crystal; symmetry; method; result
bilayer iridate Sr₃Ir₂O₇; No. 139; DFT-r2SCAN; magnetization M 0.00 μ_B/atom
C₂₂H₄₂Si₂; No. 2; DFT-HSE06; "calculated E_g^dir 4.60 eV; calculated band gap including spin-orbit coupling 4.60 eV"